DFT results

Ti2Ga5 (P4/mbm), (100) surface plane, thickness t = 4.5 Å
functional: hybrid DFT (HSE06)
WF: 3.85 eV

CoGe2, (100) film, about 7 Å thick, with Pt for the outermost Co
functional: DFT (r2SCAN)
WF: 4.83 eV

Zr3O, film with its surfaces parallel to the (10-10) planes, roughly 8 angstroms thick
functional: vdW-DF3-opt1
WF: 3.33 eV

LiRhSe2 (P-3m1), (10-10) surface plane, thickness t = 9.8 Å
functional: N12
WF: 4.94 eV

RuNi2Al3 (P4/mmm), (101) surface plane, thickness t = 5.6 Å
functional: DFT-PBEsol
WF: 4.49 eV

WNi2Cu (P4/mmm), (110) surface plane, thickness t = 3.8 Å
functional: DFT (r2SCAN)
WF: 4.67 eV

Ti2MoAl, (110) film, about 14 Å thick, with W for the outermost Ti
functional: DFT (r2SCAN)
WF: 5.00 eV

AuAg4In (Cmmm), (100) surface, 8.2 Å film
functional: DFT-PBEsol
WF: 4.49 eV

V2CuGa (P21/m), (010) surface, 4.7 Å film
functional: DFT-PBEsol
WF: 4.09 eV

SrAuP, film with its surfaces parallel to the (100) planes, ≈8-Å-thick layer with the outermost Au substituted by Hg, indices in the ordered crystal's lattice basis
functional: DFT (r2SCAN)
WF: 3.30 eV

Zr3TiMo2N6 (C2/m), (100) surface plane, thickness t = 15.5 Å
functional: DFT (r2SCAN)
WF: 4.00 eV

CaY2Cu (P4/mmm), (110) surface plane, thickness t = 4.9 Å
functional: DFT-PBEsol
WF: 2.97 eV